{"formula": "sapphire (Al2O3)", "case": "gallium-carbon pair (GaAl–CAl), charge state +1", "xc": "r²SCAN", "net atomic charge from Bader analysis for one O atom 3.3 Å from the center of the defect [e]": -1.57, "net atomic charge from Bader analysis for one O atom 3.6 Å from the center of the defect [e]": -1.68, "net atomic charge from Bader analysis for one Al atom 3.7 Å from the center of the defect [e]": 2.52, "net atomic charge from Bader analysis for one O atom 4.1 Å from the center of the defect [e]": -1.68, "net atomic charge from Bader analysis for one Al atom 4.5 Å from the center of the defect [e]": 2.52}
{"formula": "α-cristobalite SiO2(101) surface with 4.9 single silanol groups per nm²", "case": "O atom (in C2H7HfO3Zn; bonded to Zn and Hf; accepting an H bond from O) of the adsorbed product of the step Hf-O-H* + ZnEt2 → Hf-O-ZnEt* + C2H6 (earlier: HfCl4 binds at O-H and loses Cl as HCl, then H2O replaces the grafted group's Cl with OH, releasing HCl (three times)), 0.61 nm⁻² coverage", "xc": "r2SCAN on r2SCAN+rVV10 geometries", "remark": "the product may have lower forms", "Bader atomic charge q(O) in the electronic ground state [e]": -1.26, "final-state partial charge on O from Bader analysis, including the charge of the core hole [e]": -0.75, "screening electrons gained by the adsorbate with the core hole (Bader count, which overstates charge transfer)": 0.19}